PBEsol ΔSCF on r2SCAN+rVV10 geometries run on pristine monoclinic HfO₂(1̄11), C atom (in C2H6ClSi; bonded to 3 H and Si; one of 2 alike) of reacted SiMe2Cl2 (split into C2H6ClSi (on Hf and O) and Cl (on Hf)), surface concentration Γ = 0.76 nm⁻² (remark: its lab check passed, but had no case like this; other products may be lower) finished: C 1s core ionization energy (relative to the vacuum level of the surface with no adsorbate, calibrated using one experimental peak) = 289.80 eV
HSE06 ΔSCF on r2SCAN+rVV10 geometries run on amorphous SiO₂ bearing 2.1 trimethylsiloxy (OSiMe3) groups and 2.1 OH per nm², C atom (in C6H10; bonded to 2 C, and to Si of the surface) of reacted 3-hexyne (turned into C7H13 (with CH3 from the slab, on Si)), surface concentration Γ = 0.69 nm⁻² (remark: its lab check passed, but had no case like this; one small patch, and a learned potential made the glass; the surface is metastable, as it has a lower form; other products may be lower) finished: C 1s core ionization energy (relative to the vacuum level of the surface with no adsorbate, calibrated using one experimental peak) = 288.36 eV
PBEsol ΔSCF on r2SCAN+rVV10 geometries run on clean α-Al₂O₃(0001) surface, C atom (in C11H10Co2O5; bonded to H, C and 2 Co) of the adsorbed product of the step CCTBA → CO* + C11H10Co2O5* (CCTBA dissociates at its Co-C bond), surface concentration Γ = 0.73 nm⁻² (remark: its lab check passed, but had no case like this; the product may have lower forms) finished: C 1s core ionization energy (relative to the vacuum level of the surface with no adsorbate, calibrated using one experimental peak) = 289.22 eV